DFT results

diamond (C), Re on a lattice site, charge 0, spin 1/2, about D2d symmetry, nucleus: C with 4 C at 1.52 to 1.54 Å, 5.06 Å from the atom with the most spin, mean of 4 alike / r2SCAN on HSE06 geometries (remark: in a test radical the isotropic part was over 25% off the all-electron value) / carbon-13 contact hyperfine coupling: 2.79 MHz / dipolar part of the ¹³C hyperfine interaction, (A∥ − A_iso)/2: 0.25 MHz